DFT results

## Ru7Ni [Im-3m, no. 229]
GFN1-xTB (tight binding) results
volume: 15 A^3/atom

## PbSn [I-4m2]
DFT-LDA results
DOS near EF (about ±0.2 eV): 0.583 states/eV per atom
Fermi velocity averaged over the Fermi surface: 11.57 10⁵ m/s

## ordered Rb0.5K0.5NbO3 [P4/mmm, no. 123], +0.8% strain applied along the [001] axis
r2SCAN meta-GGA results
average strain perpendicular to the loading direction: -0.134 %

## Ba2SrTi3O9 [Cmmm, no. 65]
r2SCAN meta-GGA results
formation enthalpy: -3.5 eV/atom

## CuPt-type In0.5Ga0.5P
DFT-LDA results
polycrystalline shear modulus in the Voigt-Reuss-Hill approximation: 41.27 GPa
modulus of elasticity (Hill average): 104.7 GPa
elastic tensor component C11: 135.2 GPa
elastic tensor component C12: 46.44 GPa
elastic tensor component C13: 40.94 GPa

## cubic perovskite lead(II) titanate
GW (G0W0 from PBEsol) results
computed E_gap: 3.1 eV

## Zr2CrSi6 [C222, no. 21]
DFT (PBE) results
remark: doubtful: the average over energy may be far from the value at the Fermi level itself, and can even change the other way
DOS near EF (about ±0.2 eV): 0.343 states/eV per atom

## Ga5AlSb6 [P3m1, no. 156], P = 1.5 GPa
r2SCAN meta-GGA results
computed E_gap: 0.7 eV

## WVN2 [Pmm2, no. 25]
r2SCAN meta-GGA results
formation enthalpy: -0.8 eV/atom

## NaLiTaNbO6 [R3], +2.4% uniaxial strain along [0001]
HSE06@PBE results
computed direct band gap: 6.240 eV

## Al3B4N7 [Cm, no. 8], P = 6 GPa
rVV10 results
hole effective mass (harmonic mean over directions): 1.179 mₑ

## RbGd2CuS4 [Cmcm, no. 63]
PBE+U results
maximum local spin moment: 6.860 Bohr magnetons